Computed values

1. diffusive transport of copper along the Al(111)/TiN(111) coincidence interface (TiN terminated by N), coincidence-site match of 13:12 surface cells, θ = 16.1°, TiN strain -1.7%, -1.7%: RPBE (remark: the same calculation in r2SCAN missed its lab check; an idealized interface; the clean interface may be only metastable) migration energy of the substitutional copper–aluminum vacancy complex along [1̄01] 0.72 eV, migration energy of the substitutional copper–aluminum vacancy complex along [12̄1] 0.72 eV, diffusion barrier of the Cu interstitial or interstitialcy along [1̄01] 0.76 eV, diffusion barrier of the Cu interstitial or interstitialcy along [12̄1] 0.76 eV